rev-vdW-DF2 predicts that HCOOH adsorbed on Ru(10-15) with a precoverage of 8.9 CO nm⁻² (1.35 nm² cell) (remark: this method missed its lab check on clean surfaces; the layer rearranges into a higher form than its reference, and a lower one may exist; an adsorbed state may be short-lived; the search may have missed a lower arrangement of the layer) has a change in adsorption energy from the clean surface (positive if weaker) of 0.38 eV.